According to DFT-PBE, FeCoPdB (I-4, #82) has a cell parameter a of 8.846 angstrom and a lattice parameter c of 4.430 angstrom.

According to DFT-PBEsol, RuIrGa2 (P4/mmm, #123) (remark: doubtful: it includes the strain energy of another functional's geometry) has a formation enthalpy of -0.4 eV atom⁻¹.